DFT results

monoclinic Cd2HgZnSe4 (Cm, monoclinic); PBE; shear modulus (VRH average) 16.76 GPa; E_VRH 44.87 GPa; ν (Hill average) 0.339; longitudinal sound velocity vl (polycrystalline) 3.408 km/s; polycrystalline shear wave velocity 1.683 km/s; Debye temperature from elastic wave velocities 184.6 K
In2GaB2P5 (R3m); PET-OMat-S (machine-learned potential); shear modulus (VRH average) 39.95 GPa; E_VRH 102.7 GPa; C11 116.9 GPa; C12 42.93 GPa; C13 55.57 GPa; C33 200.6 GPa